{"formula": "gas-phase dissociative ionization e⁻ + Ir(acac)(cod) → Ir(cod) + acac⁺ (rearranged) + 2 e⁻", "case": "acac: acetylacetonato, cod: 1,5-cyclooctadiene", "xc": "r2SCAN-D4//ωB97X-D3(BJ)", "remark": "not checked against measurements", "thermodynamic threshold energy at 0 K [eV]": 13.57}